Calculated properties

iron palladium in #221 | MACE-MPA-0 (machine-learned potential) (remark: not the ground state) | energy relative to the P63/mmc structure 39.70 meV/atom
MoP in P63/mmc, started as P63mc | TPSS (remark: doubtful: it includes the strain energy of another functional's geometry) | energy relative to the P63/mmc structure 30.25 meV/atom
aluminum nitride in #194, starting prototype: NiAs | r2SCAN meta-GGA | energy relative to the P63/mmc structure 235.3 meV/atom
boron nitride in #216 | PET-OMat-S (machine-learned potential) (remark: doubtful: it includes the strain energy of another functional's geometry) | energy relative to the P63/mmc structure 35.50 meV/atom